Computed values

Crystal  Space group  Functional  Calculated E<sub>g</sub> [eV]
NiAsO<sub>3</sub>  P-31m  HSE  3.5